Simulation summary

Hf$_2$CdO$_5$ (P-1) was studied in a learned potential, on a structure that the potential relaxed and DFT didn't, where its equilibrium volume V$_0$ from ML force field relaxation only (no DFT relaxation) equals 13.03 Å3/atom, its ΔE$_f$ with both energy and relaxation from an ML potential instead of DFT equals -3.188 eV/atom and its MLP-predicted formation energy with respect to competing phases for a structure relaxed by the MLP only, without DFT equals 69 meV/atom.
Within DFT-r2SCAN, Cd$_2$SrO$_3$ (P-3m1) is found to have a formation energy per atom of -1.81 eV/atom.